Simulation summary

## interstitial In near the interface of amorphous Al2O3 on amorphous InGa3Zn2O8, 1.7 Å into the amorphous InGa3Zn2O8 from interface 1, bonded to 5 O at charge +3, bonded to 3 O + 1 Zn at charge +1
HISS results
remark: one site in one model; shallow levels aren't counted; includes a wider rearrangement of the stack
stable charge with the Fermi level at the VBM of amorphous InGa3Zn2O8: 3 e
stable charge with the Fermi level at the CBM of amorphous InGa3Zn2O8: 1 e

## gallium substituting for hafnium near the interface of amorphous HfO2 on amorphous InGa3Zn2O8, 0.8 Å into the amorphous HfO2 from interface 2, at a site bonded to 6 O
HISS results
remark: one site in one model; shallow levels aren't counted
stable charge with the Fermi level at the VBM of amorphous InGa3Zn2O8: 1 e
stable charge with the Fermi level at the CBM of amorphous InGa3Zn2O8: -1 e